Within DFT-r2SCAN, Ti at the Σ11 (113)[1$\bar{1}$0] STGB in fcc Rh (substituting for Rh, 1.19 solute atoms per nm²) is found to have a shortest Ti-Rh distance of 2.46 Å, a Bader charge of the Ti solute of 1.54 e and an expansion normal to the boundary, relative to the clean one of 0.00 Å.